the breaking of the Si–C bond in Si(CH2SiH3)F2-CH2SiH3 (model cluster for SiC or SiCO) by aqueous HF (3 further explicit waters, etchant at 1 mol/L, associative path) was studied in ωB97M-V/SMD//B3LYP-D4 (remark: this method missed its lab check), where its product-complex free energy at 25 °C, referenced to the free reactants equals -61.3 kJ mol⁻¹.

Within ωB97M-V/C-PCM//B3LYP-D4, the W–O bond-breaking reaction with two HF in aqueous etching of WO3, modeled by the WO2(OH)-OWO2OH cluster (3 further explicit waters, etchant at 1 mol/L, its parts already together, a path on which the metal first binds the new group) (remark: this method missed its lab check; includes the metal's uptake of water; the metal may hold too few waters; forms with a further bridge, which can be much lower, were left out) is found to have a product-complex free energy at 25 °C, referenced to the free reactants of -90.3 kJ mol⁻¹.

the aqueous cleavage of the Si-O bond of SiF3-OSiF3 (a cluster model of SiO2) by H3PO4 (3 further explicit waters, etchant at 1 mol/L, associative path) was studied in ωB97M-V/C-PCM//B3LYP-D4 (remark: this method missed its lab check), where its product-complex free energy at 25 °C, referenced to the free reactants equals 34.6 kJ mol⁻¹.

Within r2SCAN-D4/SMD//B3LYP-D4, the aqueous cleavage of the Ge-Ge bond of Ge(GeH3)(OH)2-GeH3 (a cluster model of germanium) by F⁻ (2 further explicit waters, etchant at 1 mol/L, associative path) (remark: this method missed its lab check) is found to have a product-complex free energy at 25 °C, referenced to the free reactants of 3.7 kJ mol⁻¹.

Within ωB97M-V/C-PCM//B3LYP-D4, the aqueous cleavage of the In-O bond of In(OH)2(H2O)-OIn(OH)2(H2O) (a cluster model of In2O3) by Cl⁻ (3 further explicit waters, etchant at 1 mol/L, a path on which the metal first binds the new group) (remark: this method missed its lab check; a structure keeps a stray imaginary mode; includes the metal's uptake of water; the metal may hold too few waters; forms with a further bridge, which can be much lower, were left out) is found to have a product-complex free energy at 25 °C, referenced to the free reactants of -55.9 kJ mol⁻¹.

Within ωB97M-V/SMD//B3LYP-D4, the aqueous cleavage of the Si-Si bond of SiH(OSiH3)2-SiH3 (a cluster model of silicon's native oxide) by OH⁻ with N(CH3)4⁺ (3 further explicit waters, etchant at 1 mol/L, its parts already together, associative path) (remark: this method missed its lab check) is found to have a product-complex free energy at 25 °C, referenced to the free reactants of -135.7 kJ mol⁻¹.

the breaking of the Ti-O bond in a cluster model of TiO2, TiF3-OTi(OH)3, on reaction with F⁻ in the aqueous phase (3 further explicit waters, etchant at 1 mol/L, a path on which the metal first binds the new group) was studied in ωB97M-V/C-PCM//B3LYP-D4 (remark: this method missed its lab check; includes the metal's uptake of water; the metal may hold too few waters; forms with a further bridge, which can be much lower, were left out), where its product-complex free energy at 25 °C, referenced to the free reactants equals -68.7 kJ mol⁻¹.

the Si–O bond-breaking reaction between H3PO4 and SiF3-OH with participation of H3O⁺ under aqueous conditions (3 further explicit waters, etchant at 1 mol/L, its parts already together, associative path) was studied in r2SCAN-D4/SMD//B3LYP-D4 (remark: this method missed its lab check), where its product-complex free energy at 25 °C, referenced to the free reactants equals 32.3 kJ mol⁻¹.